Fr2Na3I5 (space group C2/m) / HISS / reciprocal of the direction-averaged inverse hole effective mass 1.040 m₀
MgTl₂ZnF₆ (space group No. 225) / HISS+SOC / reciprocal of the direction-averaged inverse hole effective mass 1.533 m₀ / shear modulus (VRH average) 36.35 GPa / E_Hill 94.76 GPa / C11 119.1 GPa / C12 60.95 GPa / C44 42.20 GPa
Mg₃CdO₄ (space group No. 166) / r²SCAN (remark: doubtful) / reciprocal of the direction-averaged inverse hole effective mass 0.996 m₀
Li₂CdSiS₃Te (space group No. 8) / PBEsol / reciprocal of the direction-averaged inverse hole effective mass 0.911 m₀ / shear modulus (VRH average) 16.63 GPa / E_Hill 43.86 GPa / highest zone-center phonon frequency of the computed cell 512.2 cm-1 / Poisson's ratio (Voigt–Reuss–Hill average) 0.318 / vL (polycrystal) 4.198 km/s
Po3Se4S2 (space group P1) / r²SCAN+D3(BJ) / reciprocal of the direction-averaged inverse hole effective mass 0.238 m₀ / highest zone-center phonon frequency of the computed cell 321.6 cm-1 / ΔH_mix relative to PoSe₂ (C2/m) and PoS₂ (C2/m) 7.277 meV atom⁻¹
CsRbAu2Te2Se4 (space group C2) / r²SCAN+D3(BJ)-ATM / reciprocal of the direction-averaged inverse hole effective mass 0.741 m₀ / ΔH_mix relative to CsAuTeSe₂ (C2/c) and RbAuTeSe₂ (C2/c) 3.509 meV atom⁻¹
Ga₃AlB₃N₇ (space group No. 160) / PBEsol / reciprocal of the direction-averaged inverse hole effective mass 0.656 m₀ / shear modulus (VRH average) 116.4 GPa / E_Hill 300.0 GPa / C11 358.9 GPa / C12 187.5 GPa
InGa4AlP6 (space group P3m1) / r²SCAN+SOC / reciprocal of the direction-averaged inverse hole effective mass 0.350 m₀
RbYO₂ (space group No. 194) / PBEsol (remark: doubtful) / reciprocal of the direction-averaged inverse hole effective mass 1.485 m₀
Ca₂OBrI (space group No. 12) / PBEsol / reciprocal of the direction-averaged inverse hole effective mass 0.782 m₀ / shear modulus (VRH average) 9.17 GPa / E_Hill 24.48 GPa / Poisson's ratio (Voigt–Reuss–Hill average) 0.336 / vL (polycrystal) 3.176 km/s
BaBi₂O₆ (space group No. 162) / TASK (remark: doubtful) / reciprocal of the direction-averaged inverse hole effective mass 2.288 m₀
KBa2BiO5 (space group Immm) / r²SCAN+D3(BJ) (remark: doubtful) / reciprocal of the direction-averaged inverse hole effective mass 1.856 m₀